- FeCl3 (space group Imm2): r2SCAN+U maximum on-site magnetic moment 3.83 Bohr magnetons, μ_0M_s 0.00 T, E(lowest non-FM order) − E(FM) -42 meV per magnetic atom [expt.: FeCl3 (rhombohedral): ordered moment 4.3 μB (for Fe, neutron diffraction)]
- LaLuTe3 (space group Cmcm): BEEF-vdW cell volume per atom 33.9 Å³ per atom